With DFT-r2SCAN, we obtain for InRh<sub>2</sub>As in P2<sub>1</sub>/c, No. 14 a r2SCAN square-wire resistivity ρ (w = 8 nm, T = 300 K, any SOC correction included) of 29.6 uOhm cm, a r2SCAN Drude scattering time τ of electrons at 300 K, including any SOC correction of 11.9 fs, a phonon-limited resistivity at 77 K from the Ziman formula (r2SCAN, including any spin-orbit correction) of 6.07 uOhm cm, a r²SCAN intraband plasma frequency with spin-orbit coupling correction, if any of 3.38 eV, a temperature coefficient of the phonon-limited resistivity at 300 K (r2SCAN, with any spin-orbit correction) of 0.358 % per K and an electrical resistivity anisotropy ratio (max/min) of 3.76.
With r²SCAN, at 300 K with vibrations, we obtain for FeCo3 in Pm-3m a r2SCAN volume at 300 K including vibrational effects of 11.19 Å³ per atom.
Calculations on the (114) surface of Ga<sub>5</sub>Mn<sub>2</sub>Sc in I4/mmm, No. 139 with DFT-r2SCAN yield a work function Φ of 4.30 eV.
Experimentally, LiYF4 (I41/a) has a thermal conductivity of 6 W/(m K) (scheelite, 300 K). Calculations on LiYF4 in I41/a with Slack's formula on r²SCAN's elastic constants yield a lattice thermal conductivity at 300 K from the Slack model of 2.4 W m⁻¹ K⁻¹.
With r²SCAN0, we obtain for La<sub>4</sub>Ba<sub>3</sub>O<sub>9</sub> in R3, No. 146 a formation enthalpy of -3.33 eV per atom.
With DFT-r2SCAN, we obtain for telluropalladinite (Pd<sub>9</sub>Te<sub>4</sub>) a modulus of rigidity (G) of 29 GPa and a Young's modulus E of 80 GPa.
Calculations on In<sub>2</sub>Te<sub>2</sub>S in Cc, No. 9 (temperature: 300) with r²SCAN+rVV10 yield a phonon thermal conductivity along the c axis at 300 K from r2SCAN Boltzmann transport calculations of 2.74 W m⁻¹ K⁻¹.
Calculations on rhombohedral perovskite lanthanum aluminum oxide with the Bethe-Salpeter equation for an X-ray absorption spectrum (on r²SCAN's bands) yield a BSE-calculated cross-section σ at the first peak of the oxygen K-edge NEXAFS spectrum of 1.02 Mb.
With DFT-r2SCAN, we obtain for Zn<sub>2</sub>Au<sub>4</sub>Y<sub>3</sub> in Amm2, No. 38 a bulk modulus of 99 GPa.
Calculations on the (101) surface of Zn<sub>4</sub>Zr<sub>3</sub>Mg in I4/mmm, No. 139 with DFT-r2SCAN yield a surface energy γ of 1.69 J/m².
With r²SCAN+DMFT at 600 K, we obtain for Ti<sub>4</sub>CrN<sub>5</sub> in I4/mmm, No. 139 a relative change in resistivity for a tenfold reduction in the assumed scattering rate of 53 %.
With DFT-r2SCAN, we obtain for Ir<sub>3</sub>Lu<sub>2</sub>Si<sub>5</sub> in Ibam, No. 72 a ρ<sub>calc</sub> of 10.99 g/cm^3, an energy relative to competing phases of -18 meV atom⁻¹, a cohesive energy of 6.32 eV per atom and a DOS(E<sub>F</sub>) of 0.31 per eV per atom.
Calculations on Mn3Pt5 in Cmmm with DFT-r2SCAN yield an avg. imaginary dielectric constant from band-to-band transitions (800–2500 nm) of 32.6, a volume-normalized absorption cross-section of a small spherical particle in water, averaged over λ = 700–1350 nm of 4.5 μm² per μm³ and a volume-normalized absorption cross-section of a small spherical particle in water, averaged over λ = 400–700 nm of 9.0 μm² per μm³.
In experiments on Cs2Te (Pnma), the band gap is 3.3 eV. With G0W0 with spin-orbit coupling, we obtain for caesium telluride in Pnma, No. 62 a calculated E<sub>gap</sub> of 3.40 eV.
With DFT-r2SCAN, we obtain for Al<sub>3</sub>Th in P6<sub>3</sub>/mmc, No. 194 a volume per atom of 21.2 Å³ per atom.
Calculations on the (231) surface of Nb<sub>3</sub>Si in I-4, No. 82 with DFT-r2SCAN yield a surface energy γ of 2.46 J/m².
Calculations on the (310) surface of Nb<sub>4</sub>Sr<sub>3</sub>O<sub>12</sub> in Im-3m, No. 229 with DFT-r2SCAN yield a surface energy γ of 1.31 J/m².
With r²SCAN+U with the gap of HSE06, with independent particles, we obtain for V<sub>2</sub>Mg<sub>4</sub>O<sub>9</sub> in P-3c1, No. 165 a k (film, λ = 365 nm) of 0.01 and a n<sub>film</sub>(365 nm) of 2.61.
With Meep, on r²SCAN, we obtain for RuCuO<sub>4</sub> in P2/c, No. 13 a 248 nm extinction ratio as a wire-grid polarizer of 19.0 dB and a WGP transmittance at 248 nm of 46 %.
Calculations on MgTi2O4 in R3m (gap: HSE06) with an index that was given by hand (remark: with an index that was given by hand) yield a mask's best-focus shift between two pitches of 17.5 nm, a film thickness required to reach an optical density of 3 at 193 nm of 214 nm, an image contrast of the mask's dense lines of 99.7 %, a n<sub>film</sub>(193 nm) of 3.03 and a k (film, λ = 193 nm) of 0.47.
With DFT-HSE06, we obtain for K2BaSnTe4 in I-42m a net spin moment of 0.00 μB per atom.
With r²SCAN+rVV10, we obtain for Ag<sub>3</sub>Pd<sub>2</sub>Li in Cmmm, No. 65 a net spin moment of 0.00 μB per atom.
Calculations on La4SbTe2 in I-42d with r²SCAN+rVV10 yield a formation enthalpy of -1.49 eV per atom.
Calculations on ZnCd<sub>3</sub>Sc<sub>4</sub> in P4/mmm, No. 123 with Meep, on r²SCAN yield a 193 nm extinction ratio as a wire-grid polarizer of 11.1 dB and a WGP transmittance at 193 nm of 30 %.